First-principles data

Within HSE06 ΔSCF on r²SCAN+rVV10 geometries, a Hf atom (bonded to 4 N, and to O and F of the surface) of intact adsorbed Hf(NMe2)4 on fluorinated monoclinic HfO2(001) with 7.6 × 10¹⁴ bridging F atoms/cm² (coverage 0.95 per nm²) (remark: its lab check passed, but had no case like this; one of several forms of this termination; the surface is metastable, as it has a lower form; its calibration, in a metal, may not carry over; less sure for a transition metal in a compound) is found to have a Hf 4f7/2 core-level binding energy (CLBE, from the surface's pre-adsorption vacuum level, aligned to one measured peak) of 21.61 eV.